Crystal; Space group; System; Functional; Remark; Result
Co2Fe3Ni3; P-4m2, no. 115; -; PBE; -; "density of states within about 0.4 eV of the Fermi level 0.913 states/eV per atom; spin polarisation near the Fermi level -42.80 %; largest spin moment on one atom 2.601 μB"
Al2NP; P3m1; (11-20) surface, 8.7 Å film; PBEsol+D3; -; ionization potential 5.00 eV
Al3AsPSb; P3m1, no. 156; neutral vacancy on the arsenic sublattice, 24-atom supercell; TPSS; doubtful: the moment doesn't fit the electron count, so bands are partly filled on this k-mesh; "net spin moment of the cell 0.765 μB; largest spin moment on one atom 0.044 μB"
Cd2Cl6CsK; Fm-3m, no. 225; -; MACE-MPA-0 (machine-learned potential); -; elastic Debye temperature 199.7 K
TiMoN2; P-6m2; Sn substituting for Ti, 1 in 9; PET-OMAD-S (machine-learned potential); -; substitution energy 5.94 eV
TiMo; Cmmm; (100) surface, 9.5 Å film; EAM (force field); -; surface energy 2.02 J/m²
TaW2N3; P-6m2; -; PBE; -; "lattice constant a 2.900 Å; lattice constant c 8.670 Å"
CIn2Te(11-20) surface; R3m, no. 160; 3.9 Å thick; WC; -; electron affinity 3.83 eV
ordered W0.5Mo0.5O3; P4/nmm, no. 129; -; PBEsol; -; "lattice constant a 5.302 Å; lattice constant c 7.936 Å"
MnPS3; C2/m, no. 12; -; LDA; not the ground state; net moment 0.99 μB per atom
CoIrSi2; Pmn2_1, no. 31; -; PBE+rVV10L; -; "density of states within about 0.4 eV of the Fermi level 0.438 states/eV per atom; energy of mixing from IrSi and CoSi in the Pnma structure 12.54 meV/atom"
rutile O2V(001) surface; P4_2/mnm, no. 136; 5.6 Å thick; MACE-MPA-0 (machine-learned potential); -; surface energy 1.13 J/m²